At the DFT-PBEsol level, titanium at the Σ9 (114)[1$\bar{1}$0] symmetric tilt grain boundary in bcc tungsten (one segregated atom for every 0.85 nm² of boundary) (remark: the same calculation in r2SCAN missed its lab check) shows a lowest segregation energy, referenced to a substitutional site in bulk W (negative values favour segregation) of -0.37 eV.
According to HSE06 on r²SCAN+rVV10 geometries, O-doped wurtzite Al$_{0.75}$Sc$_{0.25}$N with O on 6.25% of anion sites and charge-compensating vacancies on 2.08% of cation sites ((0001) film, 0% biaxial strain, Al$_{35}$Sc$_{12}$N$_{45}$O$_3$ SQS cell, homogeneous polarization switching via the h-BN-like structure) (remark: not checked against measurements) has a switching barrier E$_b$ of 283.9 meV per formula unit.
At the r²SCAN+rVV10 level, the band of the antisymmetric Hf-Cl stretch of Cl bonded to Hf (one mode per cell) at the reacting site before the step O-HfCl3* + iPrOH → O-HfCl2(OiPr)* + HCl (earlier: HfCl4 binds at O-H and loses Cl as HCl) on SiO$_2$(101) (α-cristobalite, 4.9 single silanols/nm²) (supercell cross-section 1.6 nm²) shows a bond length averaged over the stretching bonds of 2.367 Å and a Cartesian interatomic force constant along the bond of 12.0 eV/Å².
According to DFT-r2SCAN, an O atom (bonded to 3 Ga; to 4 Ga without the defect; 3.52 Å from the defect) at an O vacancy (charge +2; the missing O was bonded to 2 Ga and 1 Zn; nearest metals Zn at 1.7 Å, Ga at 2.2 Å, Ga at 2.6 Å, Ga at 3.1 Å and Zn at 3.1 Å) in amorphous Ga-Zn oxide (Ga:Zn = 2:1) (remark: such values missed their lab check; a learned potential made the glass; includes a lasting rearrangement of the glass) has a ¹⁷O quadrupole coupling constant (C_Q) of 6.00 MHz and a quadrupolar asymmetry parameter η$_Q$ of 0.50.
According to transition-state theory with Eckart tunneling on ωB97M-V//ωB97X-D3(BJ), the gas-phase protolysis Ru(C2H5)Cp(CO)2 + CH3CH2OH → Ru(CH3CH2O)Cp(CO)2 + C2H6 (remark: this method missed its lab check on rates) has a base-10 logarithm of the high-pressure-limit probability of reaction per collision at 100 °C of -34.8, a base-10 logarithm of the high-pressure-limit probability of reaction per collision at 200 °C of -28.8, a base-10 logarithm of the high-pressure-limit probability of reaction per collision at 300 °C of -24.8 and a base-10 logarithm of the high-pressure-limit probability of reaction per collision at 400 °C of -22.0.
According to r²SCAN ΔSCF on r²SCAN+rVV10 geometries, a B atom (in B2H5; bonded to 4 H and B) of reacted B2H6 (split into B2H5 (on O) and H (on Ga)) on bare (010) β-Ga$_2$O$_3$ (adsorbed at an areal density of 0.73/nm²) (remark: not checked against measurements; the surface is metastable, as it has a lower form; other products may be lower) has a B 1s CLS vs. the B site with 4 H and one B as bonded neighbors in gas-phase B$_2$H$_6$ of -1.36 eV, an initial-state contribution to the B 1s core-level shift relative to B bonded to 4 H and B in gas-phase B$_2$H$_6$ of 0.10 eV and a B 1s final-state shift vs. B with 4 H and one B as nearest neighbors in B$_2$H$_6$ vapor of -1.46 eV.
At the LAK on r²SCAN geometries level, an O atom (bonded to 1 In and 2 Ga; 2.88 Å from the defect) at an O vacancy (charge +2; the missing O was bonded to 1 In, 1 Ga and 1 Zn; nearest metals Zn at 1.7 Å, Ga at 1.9 Å, In at 2.3 Å, Ga at 3.5 Å and Ga at 3.8 Å) in amorphous indium gallium zinc oxide with an atomic ratio of In:Ga:Zn = 2:3:1 (remark: such values missed their lab check; a learned potential made the glass) shows a ¹⁷O quadrupole coupling constant (C_Q) of 4.81 MHz.
According to r²SCAN+rVV10, a gain peak (mostly the wag of CH2 bonded to C and S) in the infrared difference spectrum (after less before, reacting groups only, field normal to the surface, 20 cm-1 line width) of the step EtSH → SEt* + H* (EtSH dissociates at a bond to H) on pristine Mo(110) (supercell cross-section 1.1 nm²) (remark: not checked against measurements; the product may have lower forms) has a height-matched single-line IR intensity gained per simulation cell of 9.1 km/mol.
At the DFT-HSE06 level, interstitial H in amorphous Ga-Zn-O with an Ga/Zn atomic ratio of 1/2 (156-atom model no. 4, E$_F$ = E$_{CBM}$, chemical potential from ½H$_2$) (remark: a learned potential made the glass; not checked against measurements; includes a lasting rearrangement of the glass) shows a formation energy of a hydroxyl with two nearby trapped electrons at the most stable site in charge state -1 of 0.27 eV.
According to ωB97M-V/SMD//B3LYP-D4, the second transition state in the aqueous oxidation of the Ge-Si bond of Ge(SiH$_3$)$_2$(OH)-SiH$_3$ (a cluster model of SiGe) by H$_2$O$_2$ (3 further explicit waters, etchant at 1 mol/L, multistep oxidation; at this point: H transfer) has a bond order (Wiberg) of the Ge–Si linkage to the departing fragment of 0.90, an IAO-derived charge of the germanium center of 0.23 e and an IAO-derived partial atomic charge on the Si being displaced of 0.59 e.
According to r²SCAN+rVV10, the reaction Si2H6(g) → SiH3* + SiH3* (dissociative adsorption) at the two atoms of one dimer (bare As and bare As) on adsorbate-free AlAs(001)-c(4×4)β (the block's centre dimer, cell area 1.28 nm²) (remark: not checked against measurements) has an E$_{ads}$ before reaction (negative = bound) of -0.35 eV.
At the r²SCAN with semicore states level, an O atom (bonded to 3 In and 1 Ga at 1.98 to 2.37 Å) in amorphous In-Ga oxide (In:Ga = 1:2) (defect-free, quenched sample 7) (remark: such values missed their lab check; a learned potential made the glass) shows a ¹⁷O quadrupole coupling constant (C_Q) of 3.21 MHz.
According to DFT-r2SCAN, lead-site chromium in rhombohedral Pb$_2$ZrTiO$_6$ in #160 (site 3a, first coordination shell 9 × O, average site–O distance 2.77 Å) (remark: a lower state may be missing) has a Cr site-projected magnetic moment inside the PAW augmentation sphere, defect charge +1 of 2.63 μ_B, a Cr site-projected magnetic moment inside the PAW augmentation sphere, defect charge 0 of 3.19 μ_B and a Cr site-projected magnetic moment inside the PAW augmentation sphere, defect charge -1 of 3.15 μ_B.
According to DD-RSH-CAM, silicon-site tantalum in zircon-type HfSiO$_4$ (remark: this method missed its lab check on levels) has a ZPL for capture of a valence-band hole (initial charge state 0) of 6.24 eV, a Franck–Condon shift for hole capture at charge 0 of 1.36 eV, a mean phonon energy ħω for hole capture at q = 0 of 76 meV, a S (Huang–Rhys, lower bound) for h⁺ capture at q = 0 of 17.9, a classical barrier ΔE$_b$ for non-radiative hole capture in the 0 charge state of 4.38 eV and a luminescence peak if a centre of charge 0 captures a hole radiatively of 4.88 eV.
At the r²SCAN with semicore states level, a Ga atom (bonded to 4 O at 1.82 to 1.87 Å) in amorphous oxide of Ga and Zn in the atomic ratio 1:1 (defect-free, melt-quenched sample 8) (remark: such values missed their lab check; a learned potential made the glass) shows a C_Q(⁷¹Ga) of 11.2 MHz.
According to DFT-PBEsol, RhAl (CsCl prototype), Σ3 (112)[1$\bar{1}$0] symmetric tilt grain boundary, Zr on Al site (one segregated atom for every 0.87 nm² of boundary) (remark: not checked against measurements) has an energy change on moving the solute from a substitutional site in bulk RhAl to the most stable segregation site of -0.60 eV.
According to DD-RSH-CAM, aluminum-site iridium in CuAu-I Ga$_{0.5}$Al$_{0.5}$As (atomically ordered alloy) (remark: spin-orbit coupling matters here, and is left out; less sure for a partly filled d or f shell; a charge may not be stable) has a (−2/−1) double acceptor level below the conduction band of 0.09 eV.
According to DFT-r2SCAN, an interstitial hydrogen atom paired with silicon-site titanium in 4H-SiC in #186 (polytype 4H, defect charge -1, Si position with 4-fold C coordination at 1.88-1.89 Å) (remark: such values missed their lab check) has an initial-state C 1s core-level shift (CLS) in binding energy vs. pristine bulk, mean over 3 atoms 2.0 Å from the defect centre of -0.88 eV, a C 1s binding energy shift relative to defect-free bulk in the initial-state approximation (single atom 2.8 Å from the defect centre) of -0.48 eV, an initial-state C 1s core-level shift (CLS) in binding energy vs. pristine bulk, mean over 2 atoms 2.9 Å from the defect centre of -0.48 eV, a C 1s binding energy shift relative to defect-free bulk in the initial-state approximation (single atom 3.0 Å from the defect centre) of -0.93 eV, a C 1s binding energy shift relative to defect-free bulk in the initial-state approximation (single atom 3.5 Å from the defect centre) of -0.17 eV and an initial-state C 1s core-level shift (CLS) in binding energy vs. pristine bulk, mean over 2 atoms 4.2 Å from the defect centre of -0.48 eV.
At the r²SCAN on r²SCAN+rVV10 geometries level, the reaction Zr-O + HBr → Zr-Br + H-O of one molecule with one Zr-O bond in glassy Zr$_2$Al$_2$O$_7$ (for cleavage of one typical Zr–O bond of length 2.19 Å, Zr center bound to 7 O, departing O bound to 1 Al and 3 Zr, angles at O of 101°, 105° and 114° to the bond) (remark: barely checked against measurements; a learned potential made the glass; other bonds change too; probably about 0.2 eV too low, to judge by coupled cluster on molecules; the search is unsure in glasses with a metal; the highest of 2 saddles; the attacked bond doesn't fully break) shows a transition state energy E$_{TS}$ (referenced to the free gas and pristine glass) of 4.69 eV and a reaction barrier measured from the molecule's most stable state beside the bond of 0.25 eV.
According to HSE06 on r²SCAN geometries, P-site Si at a perfect (undissociated) screw dislocation in cubic InP in #216 (Burgers vector 1/2⟨110⟩, line along ⟨110⟩, core structure: glide set, reconstructed with a double period, one defect per 16.7 Å of line) (remark: the same calculation in r2SCAN missed its lab check in Si; the core shifts or is rebuilt, so it depends on the defects' spacing) has a segregation energy from the bulk (charge state -1) to the dislocation core (charge state +1), Fermi level at mid-gap, sign chosen so that positive means attraction of 1.01 eV and a defect–dislocation interaction energy at defect charge q = -1, with attraction counted as positive of 0.66 eV.
According to rev-vdW-DF2, a 4-layer stack of MoSi2N4 in AbBcBbA CaAbAaC AbBcBbA BcCaCcB stacking (bottom-up stacking notation, uppercase anions) (remark: not checked against measurements) has an a (constrained to the monolayer lattice constant a$_{ML}$) of 2.903 Å, an electrostatic potential difference (vacuum above minus vacuum below) of 137.2 mV and a vertical 2D polarization (up is positive) of 1.215 pC/m.
At the DFT-r2SCAN level, oxygen-site fluorine in alpha-quartz GeO$_2$ in #152 (N↑ − N↓ equivalent to 0 μB at q = +1 and 1 μB at q = 0) (remark: one charge is never the lowest (negative U); from an extrapolated curve; such values missed their lab check) shows a Franck–Condon shift d$_{FC}$ in charge state 0, from the geometry of charge state +1 of 1.60 eV.
At the G0W0@ωB97X-D3(BJ)//ωB97X-D3(BJ) level, gaseous GaCl2(hfac) (name: dichloro(hexafluoroacetylacetonato)gallium) (remark: not checked against measurements) shows an ionization energy of occupied level 20, counted from the highest, degenerate levels grouped of 21.2 eV, an ionization energy of occupied level 21, counted from the highest, degenerate levels grouped of 22.0 eV, an ionization energy of occupied level 22, counted from the highest, degenerate levels grouped of 22.9 eV, an ionization energy of occupied level 23, counted from the highest, degenerate levels grouped of 24.6 eV, an ionization energy of occupied level 24, counted from the highest, degenerate levels grouped of 24.7 eV and an ionization energy of occupied level 25, counted from the highest, degenerate levels grouped of 25.1 eV.
According to DFT-HSE06, a Si dangling bond (backed by two Si and one Ge) with added F near the interface of HfO2/SiO2 on Si0.5Ge0.5(001) strained to Si (Si$_{0.5}$Ge$_{0.5}$ side of interface 4, the lower (001) face of Si$_{0.5}$Ge$_{0.5}$ against SiO$_2$, 0.6 Å in) (remark: one site in one model; shallow levels aren't counted; a lower structure may be missing) has a charge state with the lowest formation energy at every Fermi level in the Si$_{0.5}$Ge$_{0.5}$ gap of 0.00 e.
According to r²SCAN+rVV10, magnesium-site tungsten in cubic ordered Mg$_{0.75}$Cd$_{0.25}$Te in #215 (atomically ordered alloy) has a shortest W–Te separation, defect charge +2 of 2.65 Å, an off-center displacement of W (charge state +2) of 0.01 Å, a shortest W–Te separation, defect charge +1 of 2.71 Å, an off-center displacement of W (charge state +1) of 0.08 Å, a shortest W–Te separation, defect charge -1 of 2.79 Å and an off-center displacement of W (charge state -1) of 0.01 Å.
According to DD-PBE0 on HSE06 geometries, an oxygen monovacancy in monoclinic InGaZnO$_4$ in #10 (Ga and Zn ordered in rows, charge +1, spin 1/2, on the O site with 3 In and 1 Zn at a mean 2.12 Å, about Cs symmetry, nucleus: In with 5 O at 2.12 to 2.20 Å, with the most spin) (remark: this charge is never the stable one) has an e²Qq/h of ¹¹⁵In of 174 MHz and a spin density integrated over the atom's Voronoi cell of 0.150 electrons.
According to HSE06+D3(BJ)//r²SCAN+rVV10, cluster of 4 Nb atoms on freestanding single-layer MoS$_2$ with one S vacancy per 16 top-layer S sites (lowest-energy isomer identified, without surface reaction) (remark: the same calculation in r2SCAN+rVV10 missed its lab check; each separated part has a vacancy of its own; rests on an intact structure that is metastable against reacting with the surface; the flat form isn't level) has an average adatom–adatom binding energy per atom of the cluster, isolated-adatom reference (positive = attractive) of -0.89 eV and an E$_{frag}$ (2 + 2 atoms, fragments adsorbed) of -0.84 eV.
According to transition-state theory on RPBE with PBEsol's prefactor, a single Cu adatom on one layer of pseudomorphic Co on Rh(111) (remark: not checked against measurements; the added element's arrangement is assumed; the prefactor is assumed, and may be tenfold off) has a site-exchange rate per path with a top-layer atom, 25 °C of 0.42 s⁻¹, a site-exchange rate per path with a top-layer atom, 100 °C of 160 s⁻¹, a site-exchange rate per path with a top-layer atom, 250 °C of 130000 s⁻¹ and a site-exchange rate per path with a top-layer atom, 400 °C of 5.5e+06 s⁻¹.
At the HSE06 ΔSCF level, an O atom (bonded to 3 Hf at 1.98 to 2.27 Å; 3.7 Å from the defect's centre; 2.1 Å into the amorphous HfO2 from the interface) at an O vacancy (charge +2; 2.7 Å into the amorphous HfO2 from the interface) in a stack of HfO$_2$ on (001)-oriented Si (remark: atoms' shifts narrowly missed their lab check; one small model of the interface; includes a wider rearrangement of the stack; atoms move off their sites) shows a defect-induced shift in the O 1s binding energy of the same atom of 0.62 eV.
At the LAK on r²SCAN geometries level, an O atom (bonded to 4 Zn at 1.95 to 2.05 Å) in amorphous indium gallium zinc oxide with an atomic ratio of In:Ga:Zn = 2:1:3 (defect-free, melt-quenched sample 7) (remark: such values missed their lab check; a learned potential made the glass) shows a ¹⁷O quadrupole coupling constant (C_Q) of 2.06 MHz.
At the r²SCAN+rVV10 with HSE06 band edges level, hafnium-site titanium in 1T-HfS$_2$ (remark: this method missed its lab check on levels) shows a ZPL for capture of a valence-band hole (initial charge state -1) of 1.54 eV, a Franck–Condon shift for hole capture at charge -1 of 0.33 eV, a mean phonon energy ħω for hole capture at q = -1 of 34 meV, a S (Huang–Rhys, lower bound) for h⁺ capture at q = -1 of 9.8, a classical barrier ΔE$_b$ for non-radiative hole capture in the -1 charge state of 1.11 eV and an emission FWHM at 300 K for hole capture in charge state -1 of 0.33 eV.
At the r²SCAN+rVV10 level, single Nb atom on unsupported 1H-phase WSe$_2$ monolayer with a W vacancy and three of the Se atoms bonded to it also missing, cut from the upper face (remark: not checked against measurements; the atom falls into the opening, which then holds it; leaving the opening costs more) shows an E$_b$(top→bottom) through the sheet, referenced to the landing site of 0.00 eV and a bottom-to-top penetration barrier (E$_b$) from the as-landed adsorbed state of 0.00 eV.